When a (010) slab of triclinic Na2Mo3Se4 (P-1, no. 2) is calculated with DFT (r2SCAN), the ionization potential (IP) is 3.12 eV.
We ran DFT (r2SCAN) on rhombohedral Y2Bi12PtRuO24 (R-3, no. 148) and found that its formation energy from the elements is -1.49 eV atom⁻¹.
We ran r2SCAN+U+rVV10 on the (110) surface of MoSiO5 (P212121) and found that its specific surface energy is 0.87 J/m^2.
We ran DFT (PBEsol) on hexagonal ThC (P6_3/mmc, no. 194) and found that its total magnetic moment per atom is 0.00 Bohr magnetons per atom.
We ran DFT (r2SCAN) on tetragonal SrAl2Te4 (I422, no. 97) and found that its ε∞ (r2SCAN) is 6.41.
We ran DFT (r2SCAN) on triclinic NiV2O6 and found that its largest site-resolved magnetic moment is 1.58 μ_B, its magnetic polarization J is 0.00 T and its energy of the lowest non-ferromagnetic order relative to the ferromagnetic state is -1 meV per magnetic atom.
When monoclinic LuYO2(O2) (P2_1/m, no. 11) is calculated with r2SCAN+rVV10, the cell volume per atom is 12.5 Å³/atom.
We ran DFT (r2SCAN) on Ti6TaPd9 (P4mm) and found that its crystallographic density Dx is 9.48 g/cc, its decomposition energy (negative if stable) is 18 meV per atom, its atomization energy per atom is 5.12 eV atom⁻¹ and its Fermi-level density of states is 0.74 per eV per atom.
When the (210) surface of Pb4Ru4O13 (F-43m) is calculated with r2SCAN+rVV10, the specific surface energy is 1.35 J/m^2.
We ran r2SCAN+U on tetragonal Ti15SiO32 (I-4m2, no. 119) and found that its cell volume per atom is 11.3 Å³/atom.
When a neutral vacancy on the platinum sublattice (V_{Pt}) in tetragonal ThPt5Al (P4/mmm, no. 123) (Pt-rich) is calculated with DFT (r2SCAN), the formation energy E_f is 0.91 eV.
When monoclinic Ni8CrGe7Te8O48 (C2, no. 5) is calculated with r2SCAN+U (remark: the magnetic order is undecided), the largest site-resolved magnetic moment is 1.76 μ_B, the magnetic polarization J is 0.03 T and the energy of the lowest non-ferromagnetic order relative to the ferromagnetic state is -6 meV per magnetic atom.
When a (103) slab of tetragonal Ga2GeS (I-42d, no. 122) is calculated with DFT (r2SCAN), the specific surface energy is 0.77 J/m^2.
When rhombohedral LaYO3 (R-3, no. 148) (gap: HSE06, wavelength: 589, thickness: 500) is calculated with an independent-particle absorption spectrum (r2SCAN, shifted to HSE06's gap), the theoretical optical absorption edge minus bandgap is 0.08 eV, the index of refraction at 589 nm is 1.96 and the birefringence at 589 nm is 0.000.
When monoclinic NbTe2Br2 (C2/m, no. 12) is calculated with r2SCAN+D4, the crystallographic density Dx is 5.64 g/cc.
We ran the study of adsorption in HSE06+D4 (starting from r2SCAN's structures) on a (100) slab of beta-Ga2O3 and found that its E_ads of H2O (HSE06+D4) is -0.65 eV, its E_ads of NH3 (HSE06+D4) is -0.88 eV and its ΔEad(H2O) − ΔEad(NH3) from D4-corrected HSE06 is 0.23 eV.